Simulation summary

ordered MgSe0.5S0.5 (P-4m2, tetragonal), temperature: 300 by Boltzmann equation in PET-MAD, on a structure that the potential relaxed and DFT didn't -> orientationally averaged κph at T = 300 K from the BTE with MLIP force constants 21.80 W/m·K, BTE-calculated κ_latt in the direction of easiest heat flow at 300 K (ML interatomic potential) 23.53 W/m·K, κL along the lowest-κ direction at 300 K (MLIP, BTE) 18.32 W/m·K, ratio of maximum to minimum directional lattice thermal conductivity at 300 K from the Boltzmann transport equation with a machine learning interatomic potential 1.28, average isotopically pure lattice thermal conductivity at 300 K (BTE, machine-learning potential) 23.47 W/m·K, average phonon broadening relative to mode frequency at 300 K from the BTE with a machine-learning force field 0.65 %
Tl8CaO5 (R-3m, rhombohedral) by r2SCAN -> density ρ 9.31 g/cc, E_compound − E_competing phases 2 meV atom⁻¹, cohesive energy 3.39 eV atom⁻¹
Y2Th2N3 (R-3m, rhombohedral), (01-18) face by r2SCAN -> WF 2.24 eV
Nb3Sb2Te5 (I-43m, cubic), spin-unpolarized by r2SCAN+rVV10 -> V/N 23.9 Å³ per atom
MgBeTe2 (Pna21, orthorhombic) by HSE06 -> V/N 27.6 Å³ per atom
Cu2O (Pn-3m), temperature: 300 by Boltzmann equation in PET-MAD, on a structure that the potential relaxed and DFT didn't -> orientationally averaged κph at T = 300 K from the BTE with MLIP force constants 4.23 W/m·K, BTE-calculated κ_latt in the direction of easiest heat flow at 300 K (ML interatomic potential) 4.23 W/m·K, κL along the lowest-κ direction at 300 K (MLIP, BTE) 4.23 W/m·K, ratio of maximum to minimum directional lattice thermal conductivity at 300 K from the Boltzmann transport equation with a machine learning interatomic potential 1.00, average isotopically pure lattice thermal conductivity at 300 K (BTE, machine-learning potential) 4.28 W/m·K, average phonon broadening relative to mode frequency at 300 K from the BTE with a machine-learning force field 4.20 %; vs experiment: thermal conductivity 0.0558 W/(cm K) (299.6 K, 99.96% pure, large single crystal)
Rb2BeSnTe4 (C2/c, monoclinic) by r2SCAN+rVV10 -> total magnetic moment per atom 0.00 μ_B/atom
Ir7Pt9BeSi7 (R3m, rhombohedral) by r2SCAN -> density ρ 15.46 g/cc, E_compound − E_competing phases 31 meV atom⁻¹, cohesive energy 6.42 eV atom⁻¹, density of states at the Fermi level 0.33 per eV per atom
NaTe2 (I4/mmm, tetragonal) by r2SCAN+rVV10 -> heat of formation -0.54 eV atom⁻¹
In3MoS2 (P-6m2) by r2SCAN+rVV10 -> heat of formation -0.45 eV atom⁻¹
Y5Ru2Bi (I4/mcm), (001) surface by r2SCAN -> WF 3.70 eV
OsGaAl (Fdd2, orthorhombic) by r2SCAN -> calculated band-gap energy 0.81 eV
orthorhombic molybdenum hemicarbide by LDA -> V/N 12.0 Å³ per atom
Sn2SbAs3 (Imm2) by r2SCAN+rVV10 -> density ρ 6.58 g/cc, E_compound − E_competing phases 27 meV atom⁻¹, cohesive energy 3.19 eV atom⁻¹, density of states at the Fermi level 0.31 per eV per atom
Cs2Rb3KTa2O8 (R3, rhombohedral) by PBE0 -> calculated band-gap energy 5.65 eV
BaMgI4 (Pnma, orthorhombic) by HSE06 -> calculated band-gap energy 4.36 eV